ThNF(0001) (R3̄m) | r2SCAN+rVV10 | specific surface energy 0.61 J/m2
Mg5Cu3Sb5 (Imm2), (010) surface | r²SCAN | specific surface energy 0.60 J/m2
CuBiSe₂(101̄0) (P6₃mc) | r2SCAN+rVV10 | specific surface energy 0.45 J/m2
RhBa₂(111) (Fm3̄m) | r2SCAN+rVV10 | specific surface energy 0.46 J/m2
GaZrPd₂(110) (Fm3̄m) | r²SCAN | specific surface energy 1.44 J/m2
IrRe(001) (Pmma) | GGA-PBE | specific surface energy 2.91 J/m2
Au₃La₂BaGe₃(0001) (P3m1), same orientation, cut at a different position | GGA-PBE | specific surface energy 0.84 J/m2
Pd₂YLi(331) (Fm3̄m) | r²SCAN | specific surface energy 1.10 J/m2
BaNH (Ibam), (110) surface | r2SCAN+rVV10 | specific surface energy 0.37 J/m2
Au3In (Pmmn), (011) surface | r2SCAN+rVV10 (remark: perhaps lowered by a distortion) | specific surface energy 1.02 J/m2
AgLiO₂(101) (I4₁22) | r2SCAN+rVV10 (remark: may be polar) | specific surface energy 1.23 J/m2
MgLiCl₃(0001) (R3̄) | r2SCAN+rVV10 | specific surface energy 0.17 J/m2
BeCN₂(001) (P2₁/c) | r2SCAN+rVV10 | specific surface energy 0.46 J/m2
CdPbI₃(0001) (P3̄1m) | r2SCAN+rVV10 | specific surface energy 0.09 J/m2
Al₄Ga₂AuCs(100) (P4/mmm) | r2SCAN+rVV10 | specific surface energy 0.71 J/m2
InNi₄Zr(111) (F4̄3m) | r²SCAN | specific surface energy 1.83 J/m2
ZrKTe₂(011̄2) (R3̄m) | r2SCAN+rVV10 | specific surface energy 0.52 J/m2
W₂B(211) (I4/mcm) | GGA-PBE | specific surface energy 3.10 J/m2
Ac3Mg3Ni2Ag (P-62m), (21-30) surface, no spin | r²SCAN | specific surface energy 0.83 J/m2
Cu₂GeI₄(201) (C2/m) | optB86b-vdW | specific surface energy 0.22 J/m2
Na₂KBN₂(110) (I4/mmm) | r2SCAN+rVV10 | specific surface energy 0.81 J/m2
NbZr₁₁Cs₂Te₈(001) (P4mm) | r²SCAN | specific surface energy 0.22 J/m2
Ca3Mg (Pm-3m), (110) surface | GGA-PBE | specific surface energy 0.52 J/m2
PbLiF₃(100) (Pm3̄m) | r²SCAN (remark: perhaps lowered by a distortion) | specific surface energy 0.44 J/m2
Ba2PbB6O12 (R-3), (10-14) surface | r2SCAN+rVV10 | specific surface energy 0.51 J/m2
Th (Fm-3m), (210) surface | GGA-PBE | specific surface energy 1.33 J/m2
Hf₄OS(0001) (P6₃/mmc) | r²SCAN | specific surface energy 0.99 J/m2
Hf₂Se(101̄0) (P6₃/mmc) | r²SCAN | specific surface energy 1.61 J/m2
PtSi₅₁(1̄11) (P1) | r²SCAN | specific surface energy 1.60 J/m2
TlRh₃B₂(101̄1) (P6̄m2) | r2SCAN+rVV10 | specific surface energy 1.89 J/m2
CsN3 (C2/m), (021) surface | r2SCAN+rVV10 | specific surface energy 0.30 J/m2
Ni2ZrAl (Fm-3m), (331) surface, no spin | r²SCAN | specific surface energy 2.00 J/m2